wurtzite gallium(III) arsenide / PET-OMat-S (machine-learned potential) / average lattice thermal conductivity at 300 K 28.68 W/mK / 300 K lattice thermal conductivity (LTC) transverse to the c axis 29.17 W/mK / κ_L,c(300 K) 27.68 W/mK / direction-averaged lattice contribution to the thermal conductivity at 300 K with every element isotopically pure 29.21 W/mK; vs experiment: GaAs (F-43m): thermal conductivity 0.46 W/(cm K), or 46 W/(m K) (high resistivity), thermal conductivity 0.46 W/(cm K) (300 K), thermal conductivity 46 W/(m K) (typical value)
zinc-blende gallium(III) nitride / r²SCAN / average lattice thermal conductivity at 300 K 212.9 W/mK / direction-averaged lattice contribution to the thermal conductivity at 300 K with every element isotopically pure 304.7 W/mK; vs experiment: GaN (hexagonal, P63mc): thermal conductivity 210 W/(m K)